Calculated properties

crystal & symmetry & system & method & result \\
\hline
SbSeO & I4/mmm & - & HSE & lowest optical phonon at the zone centre (negative if imaginary) -123.0 cm⁻¹ \\
Ti$_{2}$Ge$_{3}$C$_{5}$ & P3m1 & - & r²SCAN & hole mass (harmonic mean over directions) 0.485 m_e \\
lutetium indium telluride (LuInTe$_{2}$) & R3m & - & GGA-PBEsol & bulk modulus 34 GPa \\
titanium carbide (Ti$_{2}$C) & P$\bar{3}$m1 & - & HISS & density of states within about 0.4 eV of the Fermi level 0.472 states/eV per atom \\
intermetallic Li$_{2}$CuSn & F$\bar{4}$3m & - & rev-vdW-DF2 & density of states within about 0.2 eV of the Fermi level 0.251 states/eV per atom; mean Fermi velocity 10.19 10⁵ m/s \\
intermetallic HfPd$_{2}$Au & I4/mmm & - & HISS & volume 16.4 Å³ per atom \\
intermetallic Ti$_{3}$Os & Immm & - & GGA-PBEsol & volume 15.3 Å³ per atom \\
CuSnS3 & R-3 & -2.25% uniaxial strain along [0001], other dimensions held & HSE06+D3(BJ) & computed band gap 0.00 eV \\